First-principles data

At the PBEsol ΔSCF on r²SCAN geometries level, the V_Te–V_Te center in zinc-blende CdTe (F-43m, No. 216) (charge +2, atom: Cd with 1 Cd at 2.76 Å and 2 Te at 3.01 Å, part of the defect) (remark: such values missed their lab check, which had only other elements) shows a Cd 3d core-level shift relative to the perfect crystal of 0.25 eV.